mBEEF predicts that Fe<sub>3</sub>Ni<sub>5</sub> in P4/mmm, no. 123 has a density of electronic states g(E) within roughly 0.2 eV on either side of the Fermi level of 0.605 states/eV per atom, a spin polarisation in the vicinity of the Fermi level of -55.63 % and a largest on-site spin moment of 2.916 Bohr magnetons.
DFT (r2SCAN) gives Al<sub>3</sub>Se<sub>2</sub> in R-3m, no. 166 a density of electronic states g(E) within roughly 0.2 eV on either side of the Fermi level of 0.283 states/eV per atom.
hybrid DFT (HSE06) predicts that Fe<sub>3</sub>GaN in Cmcm, no. 63 has a density of electronic states g(E) within roughly 0.2 eV on either side of the Fermi level of 0.225 states/eV per atom, a spin polarisation in the vicinity of the Fermi level of -19.57 % and a largest on-site spin moment of 3.241 Bohr magnetons.
GFN1-xTB (tight binding) predicts that TiMo<sub>2</sub>Se<sub>6</sub> in P3m1, no. 156 (shear strain of +1.8% between the [1-100] and [11-20] directions) has a density of electronic states g(E) within roughly 0.2 eV on either side of the Fermi level of 0.523 states/eV per atom, an energy relative to the unstrained structure of 0.796 meV/atom and a shearing stress of 0.717 GPa.
hybrid DFT (HSE06) gives Hf<sub>2</sub>TaPtSi<sub>4</sub> in Pmm2, no. 25 a density of electronic states g(E) within roughly 0.2 eV on either side of the Fermi level of 0.424 states/eV per atom.
r²SCAN+D3(BJ) predicts that 6R-TaS2 in R3m (-3% biaxial strain in the (0001) plane) has a density of electronic states g(E) within roughly 0.2 eV on either side of the Fermi level of 0.521 states/eV per atom, an energy relative to the unstrained structure of 29.79 meV/atom and an avg. in-plane stress (+ = tension) of -8.584 GPa.
r²SCAN-L gives TaPt2Ni in Pmmn a density of electronic states g(E) within roughly 0.2 eV on either side of the Fermi level of 0.532 states/eV per atom.
TM gives V<sub>2</sub>CrB<sub>6</sub> in P6/mmm, no. 191 a density of electronic states g(E) within roughly 0.2 eV on either side of the Fermi level of 0.427 states/eV per atom, a spin polarisation in the vicinity of the Fermi level of -2.54 % and a largest on-site spin moment of 1.308 Bohr magnetons.